Nb$_{3}$Pb [Pm$\bar{3}$m, #221] | DFT-PBEsol (remark: doubtful: the k-mesh, or the interpolation on it, may be too coarse) | density of states within about 0.2 eV of the Fermi energy: 0.972 states/eV per atom | mean magnitude of the group velocity on the Fermi surface: 3.385 10⁵ m/s
MoN$_{5}$W$_{4}$ [Cm, #8] | PET-MAD-S 1.6 (machine-learned potential) | shear modulus (VRH average): 127.9 GPa | E$_{VRH}$: 340.3 GPa | Voigt-Reuss-Hill Poisson ratio ν$_{VRH}$: 0.330 | longitudinal acoustic velocity (polycrystalline average): 5.835 km s⁻¹ | transverse elastic wave velocity in the polycrystal: 2.940 km s⁻¹ | elastic Debye temperature θ$_{D}$: 453.9 K
Au3Ag3Sn2 [Amm2] | DFT (r2SCAN) | calculated E$_{g}$: 0.00 eV
WNbCuAl5 [P4/mmm] | SevenNet-l3i5 (machine-learned potential) | minimum optical phonon frequency ω$_{min}$ at the Γ point (imaginary modes negative): 67.02 cm⁻¹
CdSe$_{2}$Zn [P3m1, #156], +0.5% [0001] uniaxial strain | Stillinger-Weber (force field) | mean atomic volume: 25.1 Å³/atom
AsGaInSb [Pmm2, #25], with the lattice vectors of InGaPSb | rev-vdW-DF2 (remark: without LO-TO splitting) | highest-frequency Γ mode without LO–TO splitting: 251 cm⁻¹
Ge$_{2}$HfIrSi$_{2}$ [C2, #5], under an applied pressure of 5 GPa | DFT-PBEsol | mean atomic volume: 14.9 Å³/atom
BiCuS$_{3}$Sr [Cmcm, #63] | DFT-PBE | heat of formation: -0.90 eV/atom
Se$_{4}$SiSn [C2, #5], +1% biaxial (001) strain at constant perpendicular cell length | DFT-PBEsol | ⟨d$_{NN}$⟩: 2.357 angstrom | shortest Si–neighbor distance in the first coordination shell: 2.271 angstrom | longest Si–neighbour distance in the first coordination sphere: 2.303 angstrom
In$_{9}$Mn$_{4}$Y$_{11}$ [Cmmm, #65] | DFT-PBE | largest local magnetic moment (spin contribution): 3.150 μ_B
SSeW [P$\bar{6}$m2, #187] | PBE+D3(BJ) | minimum optical phonon frequency ω$_{min}$ at the Γ point (imaginary modes negative): 19.32 cm⁻¹
Hf$_{2}$N$_{5}$V$_{3}$ [R$\bar{3}$m, #166] | DFT-PBEsol | mean atomic volume: 9.6 Å³/atom